{"compound": "URh2Ge2", "space_group": "I4/mmm, No. 139", "system": "+1.6% uniaxial strain along [100]", "method": "DFT-LDA", "DOS within ~0.4 eV of EF [states/eV per atom]": 1.658, "largest on-site spin moment [Bohr magnetons]": 1.790, "strain energy Es [meV per atom]": 1.992, "applied uniaxial stress (σ > 0 for tension) [GPa]": 2.174}
{"compound": "La4CuO7", "space_group": "C2/m", "system": "at 20 GPa", "method": "DFT (PBEsol)", "DOS within ~0.4 eV of EF [states/eV per atom]": 0.056}
{"compound": "PuIn2", "space_group": "Cmmm, No. 65", "system": "+0.75% biaxial strain in the (100) plane", "method": "HSE06 hybrid DFT", "remark": "not the ground state", "DOS within ~0.4 eV of EF [states/eV per atom]": 0.417}
{"compound": "Y3ScGa2Se6", "space_group": "Cm, No. 8", "system": "+0.8% biaxial strain in the (100) plane", "method": "HISS", "DOS within ~0.4 eV of EF [states/eV per atom]": 0.388, "strain energy Es [meV per atom]": 1.080, "avg. in-plane stress (+ = tension) [GPa]": 0.878}
{"compound": "CuWS4", "space_group": "P2/c", "system": "at 2 GPa", "method": "HISS+SOC", "DOS within ~0.4 eV of EF [states/eV per atom]": 0.367}
{"compound": "HfTi2PdNi3P4", "space_group": "Pm, No. 6", "system": "at 2 GPa", "method": "r2SCAN meta-GGA", "DOS within ~0.4 eV of EF [states/eV per atom]": 0.333}
{"compound": "Zr3Ta5Si8", "space_group": "Pm", "method": "DFT-LDA", "DOS within ~0.4 eV of EF [states/eV per atom]": 0.488}
{"compound": "Pd2AlSn", "space_group": "P2_1/c, No. 14", "method": "HSE06 hybrid DFT", "DOS within ~0.4 eV of EF [states/eV per atom]": 0.228}
{"compound": "Sr2Ta3O8", "space_group": "C2/m, No. 12", "method": "DFT-LDA", "remark": "doubtful: a missing or small moment may come from starting with too little spin, or none", "DOS within ~0.4 eV of EF [states/eV per atom]": 0.350}
{"compound": "SrCaMgAl7", "space_group": "P-4m2", "system": "at 8 GPa", "method": "r2SCAN meta-GGA", "DOS within ~0.4 eV of EF [states/eV per atom]": 0.216}
{"compound": "Zr3PdNi3P4", "space_group": "Pm, No. 6", "system": "on the lattice of Zr3PdNi3As4", "method": "r2SCAN meta-GGA", "DOS within ~0.4 eV of EF [states/eV per atom]": 0.340}
{"compound": "Ti4CdAg", "space_group": "Pmmn, No. 59", "method": "AM05", "DOS within ~0.4 eV of EF [states/eV per atom]": 0.826}